First-principles data

At the r2SCAN on HSE06 geometries level, Cl on O's site next to Y on Zr's site in monoclinic ZrO2 (P21/c) (charge +1, spin 1/2, on the O site with 3 Zr at a mean 2.09 Å, about C1 symmetry, nucleus: Zr with 7 O at 2.04 to 2.28 Å, 2.21 Å from the atom with the most spin) (remark: this charge is never the stable one) shows a quadrupolar coupling constant of ⁹¹Zr of 21.1 MHz and a net spin within the atom's Voronoi cell of -0.013 electrons.